| Crystal | Space group | Theory | Remark | Highest optical phonon frequency at Γ [cm^-1] |
|---|---|---|---|---|
| CuInSn intermetallic | Amm2 | PET-OMat-S (machine-learned potential) | without LO-TO splitting | 129 |